We ran HISS + one-dimensional multiphonon theory with HSE06 coupling on a Hf vacancy in baddeleyite-type HfO₂ (total magnetic moment 1 μB for q = -1 and 0 μB for q = -2, metastable configuration at q = -2) (remark: one charge is never the lowest (negative U); one vibration describes it poorly; depends on where the coupling is taken; such values missed their lab check badly, and real capture can be far faster) and found that its direct multiphonon electron capture cross-section at 300 K, charge state -1 is 1.2e-21 cm².
We ran DD-r2SCAN + one-dimensional multiphonon theory with HSE06 coupling on a F interstitial in wurtzite GaN in P6₃mc (net magnetization 1 μB (q = 0), 0 μB (q = -1)) (remark: one charge is never the lowest (negative U); such values missed their lab check badly, and real capture can be far faster) and found that its direct multiphonon electron capture cross-section at 300 K, charge state 0 is 1.1e-19 cm².
When P substituting for Si in beta-Si₃N₄ in P6₃/m (net magnetization 0 μB (q = -1), 1 μB (q = -2)) is calculated with DD-r2SCAN + one-dimensional multiphonon theory with HSE06 coupling (remark: it has rearranged away from the named sites; one charge is never the lowest (negative U); from an extrapolated curve; such values missed their lab check badly, and real capture can be far faster), the direct multiphonon electron capture cross-section at 300 K, charge state -1 is 1.8e-18 cm².